Simulation summary

crystal	symmetry	system	theory	remark	result
Ta (tantalum metal)	#229	Cu diffusing interstitially	DFT (r2SCAN)	-	QTAIM charge of Cu in the ground-state configuration -1.14 e; m_Cu, lowest-energy state 0.0 μ_B; ground-state relaxation volume 18.7 Å³; minimum Cu-Ta distance in the ground state 2.25 Å
gaseous 2-C4F6	-	name: hexafluoro-2-butyne	ωB97M-V without VV10//ωB97X-D3(BJ)	-	dipole moment μ 0.01 D; mean static electronic polarizability volume α′ 7.97 Å³
clean (0001) surface of ruthenium	-	reaction HfI4 → HfI3* + I* at a full inhibitor layer of aniline (bound by aniline → C6H6N* + ½ H2; 1.9 per nm²), 1.57 nm² surface unit cell	r²SCAN+rVV10	an unconfirmed saddle; the inhibitors move aside, over an unknown barrier	Bader partial charge on the reacting Ru atom in the transition-state structure 0.01 e; Bader partial charge on the reacting Hf atom in the transition-state structure 1.88 e; Bader partial charge on the reacting I atom in the transition-state structure -0.28 e
amorphous phase of In-Ga-Zn-O with 1:1:2 cation stoichiometry	-	O atom (bonded to 1 In, 1 Ga and 1 Zn; 2.90 Å from the defect) at an O vacancy (charge 0; the missing O was bonded to 1 In and 2 Ga; nearest metals Ga at 1.5 Å, Ga at 1.6 Å, In at 2.3 Å, Zn at 3.1 Å and Ga at 3.4 Å)	HSE06 on r²SCAN geometries	such values missed their lab check; a learned potential made the glass	C_Q (e²qQ/h) of ¹⁷O 5.27 MHz
amorphous Ta2O5 with 4.7 OH per nm²	-	tricarbonyl(trimethylenemethane)ruthenium adsorbed on a full inhibitor layer of butanethiol (bound by BuSH + OH* → C4H9S* + H2O; 3.1 per nm²), less one molecule per cell,, 1.27 nm² cell	rev-vdW-DF2//r²SCAN+rVV10	not checked against measurements; one patch of a glass that a learned potential made; the slab has a lower form	E_ads of the molecule (negative = bound) -0.90 eV
homogeneous gas reaction in which Nb(CH3)3Cl2 and SiH2Cl2 swap ligands to yield Nb(CH3)2Cl3 and SiH2ClCH3	-	-	ωB97X-D3(BJ)	-	length of the new niobium–chlorine bond in the first reaction product 2.27 Å; Mayer bond order of the first product's new niobium–chlorine bond 1.08; q_Hirshfeld(Nb) in product 1 0.77 e; new Si–C bond length in the second product 1.86 Å; MBO of the newly formed Si–C bond in product 2 1.13; Hirshfeld charge of the silicon atom in the second product 0.35 e
bulk InAs (F-43m) in which 3.12% of the arsenic sites are occupied by selenium (impurity density 5.6×10²⁰ cm⁻³)	-	periodically arranged neutral impurities, cell dimensions from r2SCAN+rVV10 for the undoped crystal, no spin-orbit interaction	HSE06 on r²SCAN geometries	this method missed its lab check; the sampled k-points may miss some valleys	blue shift of the absorption edge of the undoped host at the same electron concentration in jellium 1.449 eV; electron effective mass from the plasma frequency (undoped host in jellium, same n) 0.228 m0; unscreened plasma frequency of the undoped host with the same number of electrons in a jellium background 1.83 eV
wurtzite ZnO	P63mc	Y on Zn's site, charge +1, no free-carrier scattering, averaged over directions	r²SCAN + T-matrix and Boltzmann transport	this method missed its lab check on dopants that give free carriers; the defect's scattering is probably a little low	critical defect concentration for a 10% drop in κL at 300 K 1.1e+19 cm⁻³; critical defect concentration for a 50% drop in κL at 300 K 2.3e+20 cm⁻³
otherwise clean Si(001)-(2×1) surface	-	band of the bend of GeH bonded to three Si (2 modes per cell) at the reacting site before the step Cl* + H* → HCl(g) (at the two atoms of one dimer (Si-Cl and Ge-H)), 2.4 nm² supercell	rev-vdW-DF2	-	intensity-weighted average harmonic wavenumber 537 cm⁻¹
the reaction HCOOH* → CHOH* + O* on Ir(111)	-	-	harmonic transition-state theory on rev-vdW-DF2	this method missed its lab check on barriers	log10 k_fwd (s⁻¹) at 200 °C 2.6; log10 k_fwd (s⁻¹) at 300 °C 4.2; log10 k_fwd (s⁻¹) at 400 °C 5.3; base-10 logarithm of the per-site reverse rate constant in s⁻¹ at 300 °C and unit coverages 5.6; base-10 logarithm of the reactive sticking coefficient at 300 °C -6.2
InGaZnO4 (indium gallium zinc oxide)	#10	complex formed by a Si atom occupying a Ga lattice site and a vacant In site, Ga and Zn ordered in rows, charge -2, C1 symmetry, local vibrational mode: the highest of 4, mainly a stretch of O-Si	PBEsol at r²SCAN's lattice	its lab check passed, but had no case like this	harmonic frequency 877 cm⁻¹
gaseous Rh(PMe3)⁻	-	singlet, anion of: (trimethylphosphine)rhodium	r²SCAN-D4//ωB97X-D3(BJ)	more diffuse functions might bind the anion more; the ion is at best metastable	singlet–triplet electronic energy gap (ET − ES) 0.33 eV